| compound | symmetry | theory | result |
|---|---|---|---|
| Sr2Pt2Zn | #71 | r²SCAN | dNN(Pt–Zn) 2.62 Å; dNN(Sr–Pt) 3.18 Å |
| MgIr2Al | Fm-3m | r²SCAN | dNN(Ir–Al) 2.62 Å; dNN(Mg–Ir) 2.62 Å |
| C12H14Br2N2PdS | P-1 | r²SCAN+rVV10 | dNN(H–C) 1.08 Å; dNN(N–C) 1.35 Å; minimum C–C interatomic distance 1.36 Å; dNN(C–S) 1.79 Å; dNN(Pd–C) 1.96 Å; dNN(Pd–Br) 2.48 Å |
| MgGa3 | #25 | r²SCAN | minimum Ga–Ga interatomic distance 2.83 Å; dNN(Mg–Ga) 2.88 Å |
| CsU(PO4)2 | #12 | r²SCAN+U | dNN(P–O) 1.48 Å; dNN(U–O) 2.13 Å; dNN(Cs–O) 3.21 Å |
| Au2SiTe3 | #9 | r²SCAN+rVV10 | dNN(Si–Te) 2.50 Å; dNN(Au–Te) 2.64 Å |
| Y3RhGa3Si2 | P-62m | r²SCAN | dNN(Rh–Ga) 2.66 Å; dNN(Ga–Si) 2.68 Å; dNN(Y–Rh) 2.84 Å |
| LaRh2IrGa4 | R-3m | r²SCAN | dNN(Ir–Ga) 2.56 Å; dNN(Rh–Ga) 2.57 Å; dNN(La–Ga) 3.12 Å |
| Y4Mg3Ag10 | #64 | r²SCAN | minimum Ag–Ag interatomic distance 2.77 Å; dNN(Mg–Ag) 2.79 Å; dNN(Y–Ag) 2.91 Å |
| Y2CrPt3Si4 | P-4m2 | r²SCAN | dNN(Pt–Si) 2.42 Å; dNN(Cr–Si) 2.48 Å; dNN(Y–Si) 3.11 Å |
| TiPdAuZn | #216 | r²SCAN | dNN(Pd–Zn) 2.72 Å; dNN(Ti–Au) 2.72 Å; dNN(Ti–Pd) 2.72 Å |
| FrTiI3 | #12 | r²SCAN+U+rVV10 | dNN(Ti–I) 2.92 Å; dNN(Fr–I) 4.11 Å |